First-principles data

formula, symmetry, system, method, remark, ΔE_sub [eV]
ordered Mg₀.₂₅Hg₀.₇₅S, P-43m, "copper substitutional on magnesium, 1/4 substitution", PET-OMAD-S (machine-learned potential), -, 2.6
hexagonal WSi₂, -, "cobalt substitutional on silicon, 1/18 substitution", DFT (LDA), doubtful: it includes the strain energy of another functional's geometry, 0.1
Ca₂RhAl₃, R-3m, "strontium substitutional on calcium, 1/8 substitution", optB86b-vdW, doubtful: it includes the strain energy of another functional's geometry, 0.5
IrSnSe₄, C2/m, "sulfur substitutional on selenium (next to 1 Ir and 2 Sn), 1/24 substitution", rVV10, -, -0.3
GaAl7Sb8, P3m1, "Ti substituting for Al (site 3 of 7), 1 in 21", BEEF-vdW, doubtful: it includes the strain energy of another functional's geometry, 1.0
MnGa, R-3m, "iron substitutional on manganese (site 1 of 3), 1/13 substitution", hybrid DFT (HSE06), doubtful: it includes the strain energy of another functional's geometry, -1.5
SrGa4O7, C2/c, "Sc substituting for Ga (site 2 of 2), 1 in 8", DFT (LDA), doubtful: it includes the strain energy of another functional's geometry, -3.4
Ti₃Sn, Pm-3m, "gold substitutional on tin, 1/8 substitution", DFT (r2SCAN), -, 0.0
TaMoN, P4/nmm, "Ca substituting for Ta, 1 in 8", r2SCAN+rVV10, -, 0.4
Au, Fm-3m, "Hf substituting for Au, 1 in 27", DFT-PBEsol, doubtful, -1.6
La2Rh4NiAs3, C222, "Au substituting for Rh (site 2 of 3), 1 in 12", DFT (r2SCAN), -, 1.3
BaCu2SnS4, P3121, "Br substituting for S (site 1 of 2), 1 in 12", DFT-PBEsol, doubtful, 0.3